1. InGaZnO4 in the amorphous phase, In atom (bonded to 5 O; to 6 O without the defect; 2.43 Å from the defect) at an O vacancy holding one H (charge +1; as H on metal; the missing O was bonded to 3 In and 1 Zn; nearest metals Zn at 1.9 Å, In at 2.0 Å, In at 2.4 Å, In at 2.4 Å and Ga at 3.5 Å): r2SCAN (remark: such values missed their lab check, which had only other elements; a learned potential made the glass) C_Q (e²qQ/h) of ¹¹⁵In -197 MHz, η (EFG) 0.78